DFT results

With r2SCAN ΔSCF on HSE06 geometries, we obtain for a Si atom (bonded to 5 O at 1.66 to 1.81 Å; 1.8 Å from the defect's centre; 3.9 Å into the amorphous SiO2 from the interface) at an O dangling bond (backed by one Si) (charge -1; 3.1 Å into the amorphous SiO2 from the interface) in a stack of SiO2 film on the Si(001) substrate in model 4 (remark: atoms' shifts narrowly missed their lab check; one small model of the interface; the frozen core made Si's shifts 12% too large in test molecules; includes this model's interface dipole) a core-level Si 2p binding-energy shift (relative to the mean line inside the Si without the defect) of 3.21 eV. Calculations on substitutional zinc neighboring substitutional tin (Zn_Si–Sn_Si) in diamond cubic Si (charge -2, atom: Si with 1 Zn at 2.31 Å and 3 Si at 2.33 to 2.34 Å, 2.3 Å from the defect) with HSE06 ΔSCF on r2SCAN geometries (remark: such values missed their lab check; one k-point can split like atoms by about 0.3 eV; the frozen core may make Si's shifts 10 to 20% too large) yield a core-level Si 2p binding-energy shift (relative to the perfect crystal) of -1.31 eV.